La₄IrTeS₂ (space group P2/m) by r2SCAN+rVV10 -> V/N 28 Å³/atom
CdSc₃(BO₃)₄ (space group R32) by r²SCAN -> V/N 11 Å³/atom